Calculated properties

crystal	symmetry	theory	remark	enthalpy of formation [eV/atom]	experimental value
LaPdFeGe2	F222	PET-OMat-S (machine-learned potential)	-	-0.63	-
Ta2Nb2VN5	C2/m	optB88-vdW	doubtful: it includes the strain energy of another functional's geometry	-1.13	-
GaSbP2	P-4m2	DFT (LDA)	-	0.17	-
ordered Sn2.5Ge0.5C2	R3m	MACE-MPA-0 (machine-learned potential)	doubtful: it includes the strain energy of another functional's geometry	0.71	-
GeSi2C2Sn	Imm2	LAK	-	0.44	-
MnCoNi2B2	Fmm2	rVV10	-	-0.21	-
TiMoN2	P-6	optB88-vdW	doubtful: it includes the strain energy of another functional's geometry	-1.32	-
Au3Ag3Sb2	P-6m2	PBE+D3	doubtful: it includes the strain energy of another functional's geometry	0.08	-
Ta3Cr3Ga2	Pmm2	DFT-PBE	-	0.03	-
TiMoS3Te	P3m1	DFT (LDA)	-	-0.99	-
Ti2NbAl5	Pmm2	rev-vdW-DF2	doubtful: it includes the strain energy of another functional's geometry	-0.40	-
CoGe	Pnma	DFT-PBEsol	-	-0.25	-
BaPbSn2O6	I-42m	DFT (r2SCAN)	doubtful: it includes the strain energy of another functional's geometry	-2.02	-
Li2MnFeO4	I-4m2	DFT-PBEsol	doubtful: it includes the strain energy of another functional's geometry	-1.68	-
Lu3V2Si3	Cmcm	DFT-PBE	-	-0.59	-
TiGe	F-43m	DFT-PBE	-	0.43	-
In2AlGaS6	R3	MACE-MPA-0 (machine-learned potential)	-	-0.61	-
InAlO3	R3m	DFT-PBE	-	-1.85	-
K5SCl3	P-62m	PET-OMAD-S (machine-learned potential)	-	-1.48	-
Fe5Co4Ni	P4/mmm	WC	doubtful: it includes the strain energy of another functional's geometry	0.00	-
Pb8C7Ge	P3m1	DFT (r2SCAN)	doubtful: it includes the strain energy of another functional's geometry	1.30	-
WTa3N4	P-3m1	PET-OMAD-S (machine-learned potential)	-	-1.05	-
SbNbAs2F2	P-6m2	PET-MAD-S 1.6 (machine-learned potential)	doubtful: it includes the strain energy of another functional's geometry	-0.77	-
Ti3S4Se2	P-3m1	PET-OMAD-S (machine-learned potential)	doubtful: it includes the strain energy of another functional's geometry	-1.28	-
IrCoAl2	Fm-3m	DFT (LDA)	-	-0.83	-
ordered InP0.2As0.8	I-4m2	DFT-PBEsol	-	-0.19	-
HfMoTi2O8	C222	TPSS	doubtful: it includes the strain energy of another functional's geometry	-2.79	-
ordered W0.75Mo0.25Se2	P-6m2	RPBE	doubtful: it includes the strain energy of another functional's geometry	-0.49	-
rock-salt CaSe	Fm-3m	MS2	-	-2.14	formation enthalpy = -368.2 kJ/mol (B1, 298.15 K)
Sr2SnPbO6	P4mm	DFT (LDA)	-	-2.32	-
RbKLa2Se4	C2/m	DFT-PBE	-	-1.81	-
HfRu2IrO8	Pmmm	DFT-PBE	-	-1.51	-